{"formula": "amorphous SiO2 with 4.1 OH per nm²", "case": "intact adsorbed SiMe2Cl2, coverage 0.69 per nm²", "xc": "r2SCAN on r2SCAN+rVV10 geometries", "remark": "one small patch, and a learned potential made the glass; the surface is metastable, as it has a lower form", "shift of the vacuum level by the adsorbate (relative to the adsorbate-free surface) [eV]": -0.05}
{"formula": "F-terminated Si(100)-(2×1) (one F per dimer atom)", "case": "reacted HCOOH (inserted into a surface Si-Si bond), coverage 0.85 per nm²", "xc": "r2SCAN on r2SCAN+rVV10 geometries", "remark": "other products may be lower", "shift of the vacuum level by the adsorbate (relative to the adsorbate-free surface) [eV]": -0.76}